First-principles data

1. Al₄B₃P₇ [Imm2]: PET-OMat-S (machine-learned potential) average volume per atom 16.6 A^3/atom